DFT results

[r2SCAN+rVV10] orthorhombic Ag3Pd3Sn2 [Pmm2, orthorhombic]: calculated band gap = 0.00 eV
[MACE-MPA-0 (machine-learned potential)] hexagonal Hf6MnP2 [P-62m, hexagonal]: elastic constant C44 = 88.10 GPa, highest zone-centre vibration of the computed cell = 206.5 cm⁻¹, Poisson's ratio (Hill average) = 0.374
[WC] orthorhombic LiSrBi (100) [Pnma, orthorhombic], 16.2 Å thick film: electron affinity = 3.10 eV
[rVV10] tetragonal ordered In0.5Al0.5Ag3 [P4/mmm, tetragonal]: density of states within about 0.4 eV of the Fermi level = 0.314 states/eV per atom
[HSE12] orthorhombic Si4C3Ge [Pmc2_1, orthorhombic]: calculated band gap = 1.56 eV
[PBEsol] tetragonal NiZnAs (001) [P4/nmm, tetragonal], 16.6 Å thick film: surface energy = 1.00 J/m²
[TASK] hexagonal NaFeH3 (11-20) [P6_3/mmc, hexagonal], 10.0 Å thick film: net moment = 0.45 μB per atom
[r2SCAN+rVV10] tetragonal ordered Sn0.875Ge0.125O [P4mm, tetragonal], Al on the Sn site (site 3 of 5), 1 in every 14 substituted: substitution energy = -1.42 eV
[r2SCAN] La2Cu2Al3Ga3 [C2]: transverse speed of sound in a polycrystal = 3.114 km/s, elastic Debye temperature = 383.4 K
[r2SCAN] rhombohedral BaRhAg2In4 (11-20) [R-3m, rhombohedral], 6.9 Å thick film: mean distance to the nearest neighbour = 2.873 Å, distance between the film's outermost nuclei = 5.160 Å, shortest distance between two atoms = 2.677 Å
[r2SCAN] orthorhombic La2PtPd2 (001) [Immm, orthorhombic], 12.1 Å thick film: surface energy = 1.40 J/m²
[PET-OMat-S (machine-learned potential)] tetragonal ScTiSi [P4/nmm, tetragonal] (remark: without LO-TO splitting): top optical phonon = 313 cm⁻¹
[HSE12] rhombohedral PdNiF6 [R-3, rhombohedral]: calculated band gap = 3.75 eV
[r2SCAN] RuPdO4, (010) thin film, ~10 Å thick ({110} of the parent tetragonal lattice), outermost O replaced by C: density of states within about 0.2 eV of the Fermi level = 0.494 states/eV per atom
[MACE-MPA-0 (machine-learned potential)] YTaN2O [Pnma], (100) surface, 11.4 Å film: surface energy = 1.35 J/m²
[MACE-MPA-0 (machine-learned potential)] Ti2TaNbN4 [I4/mmm], (100) surface, 4.3 Å film: surface energy = 1.31 J/m²
[r2SCAN] PtV2Te6, 2D sheet: lattice constant a = 3.710 Å, lattice constant b = 19.81 Å, height between the outermost atoms = 3.682 Å
[PBEsol] Mg4CuGa [C2/c], (001) surface, 9.5 Å film: density of states within about 0.2 eV of the Fermi level = 0.424 states/eV per atom
[PBEsol] monoclinic MgCd2S2Se [Cm, monoclinic], neutral interstitial Mg, relative to the pure elements, supercell of 36 atoms: defect formation energy = 1.08 eV
[r2SCAN] Ca7PbO4Po4 [I-42m]: calculated band gap = 2.16 eV
[HSE06] monoclinic LaPtGe2 [P2_1/m, monoclinic]: density of states within about 0.4 eV of the Fermi level = 0.288 states/eV per atom
[vdW-DF-C09] tetragonal LaYAuZn (110) [P4mm, tetragonal], 10.2 Å thick film: calculated band gap = 0.00 eV
[r2SCAN] WIr3Co2, (110) thin film, ~8 Å thick, indexed on the ordered crystal's axes, outermost Co replaced by Ru (remark: doubtful): work function = 4.75 eV
[LDA] rhombohedral Nb2W3Mo2 [R-3m, rhombohedral], neutral W vacancy (next to 1 Mo, 3 Nb and 4 W), relative to the pure elements, supercell of 28 atoms (remark: doubtful: it includes the strain energy of another functional's geometry): defect formation energy = 4.58 eV